Computed values

[r2SCAN + SOC] KGaZrCl6 (P42nm, no. 102): r2SCAN gap with the coupling = 2.96 eV
[DFT-r2SCAN] Ba2MoN3 (P-1, no. 2): hole mass (at 19° from the normal to the ab plane) = 3.0 m_e, hole mass (at 6° from a) = 6.1 m_e, hole mass (at 26° from [1−1−1]) = 7.6 m_e
[DFT-r2SCAN] ErCd3 (Cmcm, no. 63): elastic constant (C44) = 31.1 GPa, elastic constant (C55) = 46.8 GPa, elastic constant (C66) = 26.4 GPa
[DFT-r2SCAN] Y2RhGe2 (P4/mbm, no. 127): states at the Fermi level per eV per atom of its element (Y 4d) = 0.65, states at the Fermi level per eV per atom of its element (Rh 4d) = 0.37, states at the Fermi level per eV per atom of its element (Ge 4s) = 0.013, states at the Fermi level per eV per atom of its element (Ge 4p) = 0.15
[r2SCAN+rVV10] Cs4HfSe4 (I-42m, no. 121): bulk over shear modulus = 3.52, longitudinal sound speed = 2.32 km/s, transverse sound speed = 1.05 km/s, mean sound speed = 1.19 km/s, Debye temperature = 102 K, minimum lattice thermal conductivity = 0.20 W/(m K)
[DFT-r2SCAN] Sr2Au3 (Immm, no. 71): mean Bader basin volume (Sr) = 19.3 Å³, mean Bader basin volume (Au) = 30.7 Å³
[DFT-r2SCAN] MoO3 (Pna21): gap slope with pressure = 20.4 meV/GPa, computed gap slope with log volume = -0.55 eV, computed least direct gap slope with log volume = -0.99 eV, hydrostatic bulk modulus = 26.9 GPa
[DFT-r2SCAN] MgCo2Ga2 (P4/mbm): states at the Fermi level per eV per atom of its element (Co 3d) = 0.55, states at the Fermi level per eV per atom of its element (Ga 4s) = 0.012, states at the Fermi level per eV per atom of its element (Ga 4p) = 0.15